Computed values

With r2SCAN+U, we obtain for zinc-blende CoO (F-43m) a Co phonon band center of 200 cm^-1 and an O phonon band center of 448 cm^-1.

With r2SCAN, we obtain for monoclinic CrP2O8 (C2/c) a Cr phonon band center of 338 cm^-1, a P phonon band center of 616 cm^-1 and an O phonon band center of 512 cm^-1.

With r2SCAN, we obtain for rhombohedral Sr2LaBiO6 (R-3) a Sr phonon band center of 122 cm^-1, a La phonon band center of 145 cm^-1, a Bi phonon band center of 163 cm^-1 and an O phonon band center of 346 cm^-1.

With r2SCAN, we obtain for orthorhombic Tl2PbCu(NO2)6 (Fmmm) a Tl phonon band center of 32 cm^-1, a Pb phonon band center of 71 cm^-1, a Cu phonon band center of 167 cm^-1, a N phonon band center of 708 cm^-1 and an O phonon band center of 415 cm^-1.

With r2SCAN, we obtain for monoclinic EuSnF7 (P21) a Eu phonon band center of 147 cm^-1, a Sn phonon band center of 229 cm^-1 and a F phonon band center of 286 cm^-1.

Calculations on monoclinic AgP2 (P21/c) with r2SCAN yield an Ag phonon band center of 83 cm^-1 and a P phonon band center of 303 cm^-1.

Calculations on orthorhombic LaPtAl (Pnma) with r2SCAN yield a La phonon band center of 103 cm^-1, a Pt phonon band center of 82 cm^-1 and an Al phonon band center of 235 cm^-1.

Calculations on orthorhombic Cs2Zn3O4 (Ibam) with r2SCAN yield a Cs phonon band center of 75 cm^-1, a Zn phonon band center of 180 cm^-1 and an O phonon band center of 369 cm^-1.